Calculated properties

1. Au2CuSbSe4 (I-42m, tetragonal), pressure: 2 GPa: r2SCAN (remark: without LO-TO splitting) highest zone-center phonon 199 cm-1
2. BaCaZn2Ge2 (P-3m1, trigonal), same cell size and shape as BaCaZn2Sn2: PET-OMat-S (machine-learned potential) (remark: doubtful: it relaxed to a cell whose proportions differ from the given one's by over 8%; without LO-TO splitting) highest zone-center phonon 160 cm-1
3. ThSiSe (I4/mmm, tetragonal), +3% [110]/[001] shear strain: HSE06 theoretical band gap 0.00 eV
4. SrMg2InZn (I4mm, tetragonal): PET-OMAD-S (machine-learned potential) lowest optical phonon at the zone centre (negative if imaginary) 85.14 cm⁻¹